Calculated properties

Task: estimate the r2SCAN meta-GGA result for AlMn3C (Pnma, No. 62).
Answer: incompressibility 142 GPa

Q: What does r2SCAN meta-GGA give for KSr2VO5 (I4/mcm)?
A: The incompressibility is 67 GPa.